DFT results

- LiHoGe [P-62m]: DFT (r2SCAN) (remark: 4f moments left out) net moment 0.00 μB per atom
- AlCr$_4$Se$_8$ [F-43m]: DFT (r2SCAN) net moment 0.85 μB per atom
- Al3BC3 [P63cm]: DFT (r2SCAN) net moment 0.00 μB per atom
- Ba$_4$IrO$_6$ [R-3c]: r²SCAN+rVV10 net moment 0.00 μB per atom
- Tm2Hg [Pnma]: DFT (r2SCAN) (remark: 4f moments left out) net moment 0.00 μB per atom
- ScTi$_5$N$_4$ [C2/m]: DFT (r2SCAN) net moment 0.00 μB per atom
- CaAu [Cmcm]: r²SCAN+rVV10 net moment 0.00 μB per atom
- FeTa3S6 [P6322]: DFT (r2SCAN) net moment 0.00 μB per atom